Computed values

PBEsol gives a (100) film of Au3Lu (roughly 7 Å in thickness, outermost Au sites occupied by Ag) a work function of 4.15 eV.
BLYP predicts that a (100)-oriented surface of Mo3W2Ta3 (space group Immm) (6.4 Å slab) (remark: doubtful: the cells may differ in a second way, such as a distortion that only some of them made, so their differences needn't come from the stated change) has a work function of 3.02 eV.
HSE06 gives a (10-10)-oriented surface of Zn4La3Mg (space group R-3m) (5.8 Å slab) a work function of 3.12 eV.
r²SCAN+D3(BJ) predicts that a sheet of SnTaSe4 (space group C2/m) (thickness 1 layer) (remark: doubtful) has a work function of 5.33 eV.
HSE06 predicts that a (100) film of Al2GaPdLa (thickness ≈ 9 Å, indexed as {100} in the underlying tetragonal cell, Si substituted for the outermost Al) has a work function of 3.83 eV.
PBEsol gives a (001)-oriented surface of In3Mg8 (space group C2/m) (11.1 Å slab) a work function of 3.46 eV.
EV93 predicts that a (001)-oriented surface of Au8Pt (space group I4/mmm) (4.1 Å slab) has a work function of 4.67 eV.
N12 gives a (100)-oriented surface of CuNiNb6 (space group I4/mmm) (11.6 Å slab) a work function of 4.07 eV.